formula, symmetry, system, theory, remark, result
ZrPtGe, Pnma, -, PET-OMAD-S (machine-learned potential), -, formation energy per atom -1.1 eV per atom
RhSbS₃, P2₁/m, -, DFT-LDA, -, volume per atom 20 Å3/atom
Sn₄CuAu₂Co, P3m1, -, HSE06 hybrid DFT, -, theoretical bandgap energy 0.0 eV
L12 TaCo3, Pm-3m, "Ca substituting for Ta, 1 in 8", HSE06 hybrid DFT, -, DOS near EF (about ±0.4 eV) 0.314 states/eV per atom
CuAs₂Se, P3m1, "two-dimensional crystal, 1 layer", r2SCAN meta-GGA, doubtful: it includes the strain energy of another functional's geometry, formation energy per atom 0.0 eV per atom
AlInLa, Pnma, -, r2SCAN meta-GGA, -, DOS near EF (about ±0.4 eV) 0.639 states/eV per atom
Zr2Zn3, Cmcm, "(001) surface, 4.2 Å film", HSE06 hybrid DFT, -, theoretical bandgap energy 0.0 eV
GeP, -, two-dimensional crystal, HSEsol, -, theoretical max. energy gap near EF 1.921 eV; theoretical energy gap between occupied and unoccupied states 1.921 eV
Mo₄TaN₅, Amm2, "neutral Nᵢ, 50-atom cell, from the pure elements", DFT (PBEsol), -, defect formation enthalpy ΔHf 4.0 eV
Pt₃Mo₇W₂, Pm, "Ti_Mo (site 3 of 4), 1 in 14", HSE06 hybrid DFT, -, DOS near EF (about ±0.4 eV) 0.638 states/eV per atom
RuNiBaGe₂, I4̄m2, "Fe_Ru, 1 in 5", r2SCAN meta-GGA, -, unit cell dimension a 4.043 Å; lattice constant c 12.62 Å; mean distance between the dopant and its 4 nearest neighbours 2.301 Å; relative variation of the volume per atom -0.971 %
In₅Te₂SeS₂(112̄0) surface, R3̄m, 4.1 Å film, rev-vdW-DF2, -, workfunction 4.9 eV
Zn₃Mg₆Sr₂, P31m, "neutral Vac_Mg (8-fold site), 33-atom cell", r2SCAN meta-GGA, -, mean outward NN displacement Δr around the defect -0.013 Å; largest atomic shift in the host crystal 0.150 Å
NbTaI₆Br₂, C2, -, r2SCAN+D3(BJ), -, formation energy per atom -0.9 eV per atom
Sr5Pd2Sn, Fmmm, -, rev-vdW-DF2, -, DOS near EF (about ±0.4 eV) 0.554 states/eV per atom
BiUTe, P4/nmm, "neutral Bi_U, 24-atom cell", PBEsol+D3(BJ)-ATM, -, DOS near EF (about ±0.4 eV) 2.047 states/eV per atom; electron spin polarization in an energy window around EF 84.71 %; total spin magnetic moment of the cell 18.11 μB; highest spin magnetic moment among all atomic sites 2.413 μB
FeTi₂LaO₆, R3, "neutral Vac_Fe, 40-atom cell, from the pure elements", DFT (PBEsol), -, defect formation enthalpy ΔHf -1.8 eV
GaAu₅Sr, I4̄m2, -, PET-OMat-S (machine-learned potential), doubtful: the cell is unstable against strain in DFT, C11 76.56 GPa; C12 106.1 GPa; C13 62.23 GPa; C33 147.1 GPa; C44 12.98 GPa
SnIn, P6̄m2, "Pb_In, 1 in 18", DFT-LDA, doubtful: it includes the strain energy of another functional's geometry, substitutional energy 0.0 eV
Pt₃RhLa₂Si₄, C222, "Sr_La, 1 in 6", HSE12, -, DOS near EF (about ±0.4 eV) 0.355 states/eV per atom
SrCaMg4As2P2, Cmmm, -, WC, -, average electron effective mass 0.28 m₀
Pt₂SnSSe₅, P3m1, "P_S, 1 in 4", r2SCAN+D3(BJ), -, unit cell dimension a 3.739 Å; lattice constant c 16.31 Å; mean distance between the dopant and its 3 nearest neighbours 2.418 Å; relative variation of the volume per atom -1.798 %
Ta5NbAs3P3, P3m1, "C substituting for P (site 1 of 3), 1 in 9", r2SCAN meta-GGA, -, substitutional energy 2.3 eV
InSrBa, -, "(110) thin film, about 14 Å thick, with Na for the outermost Ba", r2SCAN meta-GGA, -, workfunction 2.8 eV
AuLaAs(112̄0) surface, P6₃/mmc, 6.6 Å film, DFT (PBEsol), -, average distance from each atom to its closest neighbor 2.750 Å; film thickness (nucleus to nucleus) 4.725 Å; minimum distance between any two atoms 2.522 Å
BiCaLi(001) surface, Pnma, 12.6 Å film, DFT (PBEsol), -, specific surface energy 0.7 J/m^2
ScSbS₃, P2₁/m, -, PET-OMat-S+D3(BJ) (machine-learned potential), -, formation energy per atom -1.2 eV per atom
monoclinic WZnO₄, -, "La_W, 1 in 4", HSE06 hybrid DFT, "doubtful: the k-mesh, or the interpolation on it, may be too coarse", theoretical energy gap between occupied and unoccupied states 0.268 eV
Au₄Ti₃(100) surface, I4/mmm, 8.4 Å film, DFT (PBEsol), -, net magnetic moment μ 0.1 μB/atom
In3AlSb4, Cm, "Bi substituting for Sb (site 6 of 8), 1 in 16", r2SCAN meta-GGA, -, substitutional energy 0.4 eV
Rh2AgSn2, -, "(100) film, about 11 Å thick (on the ordered crystal's own axes), with Pd for the outermost Rh", DFT (PBEsol), -, average distance from each atom to its closest neighbor 2.709 Å; thickness between the outermost atoms 9.935 Å; dNN between a substituted site and the rest of the film 2.655 Å
SnZnO₃, R32, -, HSE06 hybrid DFT, -, unit cell dimension a 5.263 Å; lattice constant c 14.22 Å